formula & symmetry & theory & remark & enthalpy of mixing ΔH_mix from the R3̄m end members Ti₃Al₂ and Ti₃Ga₂ [meV atom⁻¹] \\
\hline
Ti₉Al₄Ga₂ & Cm, #8 & N12 & doubtful: it includes the strain energy of another functional's geometry & 5.109 \\
Ti₃AlGa & Cm, #8 & PET-OMat-S (machine-learned potential) & - & -1.663 \\